{"formula": "monoclinic CoSb2", "sg": "P21/c", "case": "(001) surface, 11.5 Å film", "xc": "PBEsol", "vacuum work function [eV]": 4.50}
{"formula": "In3PAs2", "sg": "P3m1", "case": "(11-20) surface, 8.5 Å film", "xc": "PBE", "electron affinity χ [eV]": 3.88}
{"formula": "NaBiCl4", "sg": "No. 12", "xc": "PBEsol", "remark": "doubtful", "hole effective mass (harmonic mean over directions) [m0]": 2.133}
{"formula": "WSeTe", "sg": "No. 160", "xc": "PBE0@PBE", "computed band gap E_g [eV]": 1.72}
{"formula": "nevskite (BiSe)", "case": "Sb substitutional on Bi (site 2 of 3), 5.56% Sb", "xc": "r²SCAN", "computed electronic gap between occupied and empty levels [eV]": 0.000}
{"formula": "TiVO4 (1 0 0) surface", "sg": "No. 65", "case": "12.9 Å film", "xc": "PBEsol", "average nearest-neighbor distance [angstrom]": 1.834, "slab thickness between the outermost nuclei [angstrom]": 12.56, "minimum atomic pair distance r_min [angstrom]": 1.738}
{"formula": "TlBS3", "sg": "P21/c", "case": "(010) surface, 11.8 Å film", "xc": "HSE06@PBE", "electron affinity χ [eV]": 2.49}
{"formula": "MoCoNiSi6 (1 0 0) surface", "sg": "No. 107", "case": "5.5 Å film", "xc": "PBE", "remark": "doubtful: the cell's symmetry or starting geometry may have kept it from a lower structure", "average nearest-neighbor distance [angstrom]": 2.339, "slab thickness between the outermost nuclei [angstrom]": 3.766, "minimum atomic pair distance r_min [angstrom]": 2.276}
{"formula": "Ag4Zn2Si2S5O3", "sg": "No. 1", "xc": "PBEsol", "cell volume per atom [Å3/atom]": 17.3}
{"formula": "TiVTe4", "sg": "No. 10", "case": "free-standing 2D crystal, 2 layers", "xc": "PBE+D3(BJ)", "vacuum work function [eV]": 4.78}
{"formula": "niningerite (MgS)", "case": "(0 0 1)-oriented surface, 15.5 Å film", "xc": "r²SCAN", "electron affinity χ [eV]": 2.27}
{"formula": "Ge3C", "sg": "No. 156", "case": "Sb substitutional on Ge (next to 4 Ge), 1 in 27", "xc": "PBEsol", "lattice parameter a [angstrom]": 3.611, "c-axis length [angstrom]": 6.165, "⟨d_NN⟩ (dopant site, 4-fold coordination) [angstrom]": 2.545, "relative variation of the volume per atom [%]": 1.919}
{"formula": "B20-type MnGe (0 0 1) surface", "case": "4.8 Å film", "xc": "r²SCAN", "remark": "doubtful: it includes the strain energy of another functional's geometry", "surface energy [J m⁻²]": 0.88}
{"formula": "CoS2", "sg": "Pa-3", "case": "(001) surface, 8.1 Å film", "xc": "PBE", "net magnetic moment μ [μB/atom]": 0.08}
{"formula": "PdTa2S3Se3", "sg": "No. 8", "case": "free-standing 2D crystal, 1 layer", "xc": "PBE+D3(BJ)", "energy of cleavage [J m⁻²]": 0.52}
{"formula": "GaTaC2 (11-20) surface", "sg": "No. 160", "case": "3.4 Å film", "xc": "PBE0@PBE", "computed direct band gap [eV]": 2.325}
{"formula": "MoCrSiGe", "sg": "P21", "xc": "MACE-MPA-0 (machine-learned potential)", "remark": "without LO-TO splitting", "highest phonon wavenumber at q = 0 (without LO–TO splitting) [cm⁻¹]": 373}
{"formula": "HgZnSeTe (11-20) surface", "sg": "No. 156", "case": "6.5 Å film", "xc": "PBEsol", "surface energy [J m⁻²]": 0.24}
{"formula": "PbMg2S3O12", "sg": "P63/m", "xc": "LAK", "remark": "doubtful: it includes the strain energy of another functional's geometry", "ΔE_f [eV atom⁻¹]": -2.06}
{"formula": "ordered Ge1.5Si1.5N4", "sg": "No. 174", "case": "neutral Li interstitial, 28-atom cell, from the pure elements", "xc": "SCAN", "remark": "doubtful: it includes the strain energy of another functional's geometry", "formation enthalpy [eV]": 1.43}
{"formula": "GaBNSb (11-20) surface", "sg": "No. 156", "case": "6.9 Å film", "xc": "PBEsol", "average nearest-neighbor distance [angstrom]": 1.778, "slab thickness between the outermost nuclei [angstrom]": 6.234, "minimum atomic pair distance r_min [angstrom]": 1.401}
{"formula": "naquite (FeSi)", "case": "(0 0 1)-oriented surface, 11.2 Å film", "xc": "rev-vdW-DF2", "remark": "doubtful: it includes the strain energy of another functional's geometry", "surface energy [J m⁻²]": 2.70}
{"formula": "zinc-blende AlAs", "sg": "F-43m", "case": "(110) surface, 10.1 Å film", "xc": "HSE06", "electron affinity χ [eV]": 4.35, "measured": "AlAs (zincblende, F-43m): electron affinity 3.51 eV (298 K)"}
{"formula": "Fe2PCl", "sg": "P4mm", "xc": "rev-vdW-DF2", "remark": "doubtful", "DOS near E_F (about ±0.2 eV) [states/eV per atom]": 0.727, "mean Fermi speed [10⁵ m/s]": 2.390}